Computed values

CdPt₂Ca₂ (space group Immm, orthorhombic) by DFT (PBEsol) -> average DOS within approximately ±0.4 eV of the Fermi level 0.405 states/eV per atom
Co₄AlNb (space group Pmma, orthorhombic), 2 + 2 superlattice by DFT (PBEsol) -> volume per atom 11.9 Å³ per atom
RhAlK₂SeS₃ (space group Cm, monoclinic), 2 + 2 superlattice by PET-OMAD-S+D3(BJ) (machine-learned potential) -> ΔE_f -1.09 eV atom⁻¹
CuSrBaO₃ (space group Pmmm, orthorhombic), 1 + 1 superlattice by hybrid DFT (HSE06) -> average DOS within approximately ±0.4 eV of the Fermi level 0.106 states/eV per atom, spin polarisation near the Fermi level 25.28 %
ZnCaP (space group C2/m, monoclinic) by SCAN -> harmonic average of the effective mass of holes over crystal directions 0.908 mₑ
NiFe₃ (space group C2/m, monoclinic) by DFT (PBEsol) -> density 8.657 g/cm^3, average nearest-neighbor distance 2.421 angstrom, a 8.262 angstrom, b lattice parameter 2.421 angstrom, c lattice constant 4.381 angstrom, angle between the a and c axes of the conventional cell 98.00 °
Al₂CoTi₂ (space group I4mm, tetragonal) by hybrid DFT (HSE06) (remark: doubtful: it includes the strain energy of another functional's geometry) -> ΔE_f -0.38 eV atom⁻¹
ordered CuIn₀.₅Ga₀.₅O₂ (space group R3̄m, rhombohedral), 1 + 1 superlattice by SevenNet-0 (machine-learned potential) -> ΔE_f -1.22 eV atom⁻¹
ordered Cs₁.₅Rb₀.₅Sn₂BiSb (space group Cm, monoclinic), 1 + 1 superlattice by DFT (r2SCAN) -> calculated energy gap 0.28 eV
Ta4ReWMnCr (space group Pm), 2 + 2 superlattice by PET-OMat-S (machine-learned potential) -> ΔE_f -0.20 eV atom⁻¹
AgPdRhHf (space group Pmmm, orthorhombic) by DFT (PBEsol) -> R at 589 nm 59.71 %, n(589 nm) 5.798, extinction coefficient κ (λ = 589 nm) 3.369, extinction coefficient κ (λ = 193 nm) 2.027
ScLuSe₂ (space group P6̄m2, hexagonal), 2 + 2 superlattice by MS-PBEl (remark: doubtful: it includes the strain energy of another functional's geometry) -> ΔE_f -1.59 eV atom⁻¹
AgCu2 (space group Cmcm) by MACE-MPA-0 (machine-learned potential) -> ΔE_f 0.09 eV atom⁻¹
AuAgCa₄O₆ (space group C2/m, monoclinic), 2 + 2 superlattice by DFT (r2SCAN) -> ΔE_f -2.20 eV atom⁻¹
Li₂RbTlTe₂ (space group P4mm, tetragonal) by hybrid DFT (HSE06) -> calculated energy gap 2.08 eV
GaZnPO (space group Pmc2₁, orthorhombic) by DFT (r2SCAN) -> average DOS within approximately ±0.4 eV of the Fermi level 0.095 states/eV per atom
Au2NiGa (space group I4/mmm) by SevenNet-l3i5 (machine-learned potential) (remark: doubtful: it relaxed to a cell whose proportions differ from the given one's by over 8%) -> B_0 134 GPa
ordered SnSbO₂I₀.₅Cl₀.₅ (space group Amm2, orthorhombic) by hybrid DFT (HSE06) -> CBM effective mass 0.39 mₑ
ZrScCu4Ag6 (space group Pmn21), 2 + 2 superlattice by DFT (PBEsol) -> ΔE_f -0.07 eV atom⁻¹
ordered TiPdSi₀.₅Ge₀.₅ (space group P2₁/m, monoclinic), 2 + 2 superlattice by PET-OMat-S (machine-learned potential) -> B_0 156 GPa
MnWTa₂ (space group P4/mmm, tetragonal) by optB88-vdW -> average DOS within approximately ±0.4 eV of the Fermi level 0.598 states/eV per atom
PdV₂ (space group P4/nmm, tetragonal) by revTPSS -> volume per atom 13.6 Å³ per atom
PtNiPd₂Si₂ (space group P4̄m2, tetragonal), 1 + 1 superlattice by MN12-SX -> average DOS within approximately ±0.4 eV of the Fermi level 0.132 states/eV per atom
ordered Hf₀.₅Ti₀.₅GeO₄ (space group I4̄, tetragonal), 1 + 1 superlattice by DFT (r2SCAN) -> median optical transition energy 7.969 eV